First-principles data

AgInBi (Immm), (0 0 1) face, slab thickness = 17.6 Å / DFT-r2SCAN (remark: doubtful) / density of states N(E) averaged over approximately EF ± 0.2 eV 0.413 states/eV per atom
TaSe2 (P-6m2), V substituting for Ta (site 1 of 3), 1 in 12 / r2SCAN+D3(BJ) (remark: doubtful: the cells may be in different spin or electronic states, so their differences needn't come from the stated change) / density of states N(E) averaged over approximately EF ± 0.4 eV 0.364 states/eV per atom / electron spin polarization in an energy window around EF 0.69 % / cell spin magnetic moment 0.760 μB